Simulation summary

TiCu3 (space group P4/mmm) by GGA-PBEsol → ΔHf 0.12 eV/atom
KRbLi2Cd2O4 (space group Cm) by r²SCAN → ρ_calc 4.719 g cm⁻³, average nearest-neighbor distance ⟨dNN⟩ 2.247 angstrom, length of lattice vector a 15.32 angstrom, unit-cell edge length b 3.513 angstrom, cell length c 6.084 angstrom, conventional unit-cell parameter β 113.4 deg
Pd3In (space group P63/mmc) by r²SCAN → ρ(300 K) 12.8 μΩ-cm
PbZn3S3Te (space group P3m1), in the HgZn3S3Te lattice by r²SCAN → wavenumber of the lowest-lying optical phonon at the Brillouin zone centre (negative if imaginary) -32.34 cm⁻¹
CrPt4Pd (space group Pmmm) by r²SCAN → magnetization M 0.35 μB per atom
In2Ga5P3As4 (space group R3m) by PET-OMAD-S (machine-learned potential) → average volume per atom 23.1 Å³/atom
WMoPt4 (space group P4/mmm), +1.6% [001] uniaxial strain by OFR2 → N(E) within ~0.2 eV of EF 0.669 states/eV per atom, uniaxial normal stress (compression negative) 4.772 GPa
Bi4SOSe2Cl4 (space group Cm) by HSE06+D3(BJ) → electron band mass 0.70 m_0
Mo2WB6 (space group R-3m) by optB86b-vdW → average volume per atom 8.8 Å³/atom
RhInO4 (space group P21/c) by HISS (remark: without LO-TO splitting) → maximum zone-center phonon frequency (no LO-TO splitting) 800 cm⁻¹
Sr2PtAu (space group P4/mmm) by PET-OMat-S (machine-learned potential) → ΔHf -0.76 eV/atom
Re3Ru5 (space group P-6m2) by GGA-PBEsol (remark: without LO-TO splitting) → maximum zone-center phonon frequency (no LO-TO splitting) 236 cm⁻¹
Sc2TiNbGe2 (space group P-4m2) by HSE (remark: doubtful: it includes the strain energy of another functional's geometry) → ΔHf -0.80 eV/atom
SrAgLiSi2 (space group I-4m2) by HSE → bulk elastic modulus 55 GPa
CsAg2I3 (space group Immm) by M06-SX → calculated minimum direct band gap 3.277 eV, hole effective mass mh* harmonically averaged over directions 0.582 m_0
Ba2Ag2S2Se (space group C2/m) by HSE → wavenumber of the lowest-lying optical phonon at the Brillouin zone centre (negative if imaginary) 43.29 cm⁻¹